[r2SCAN+rVV10] chalcopyrite MgSnAs2 (space group I-42d), (101) surface, ending in half a plane of As over Mg, As and Sn: surface energy averaged over both terminations = 0.85 J m⁻², onset of empty surface states below the bulk CB edge = 0.22 eV, mean surface stress (fxx + fyy)/2 (tension positive) = 1.9 N/m